* NaIrTe₂ (#194), +0.75% biaxial strain in the (0001) plane: r2SCAN cell volume per atom 26.3 A^3/atom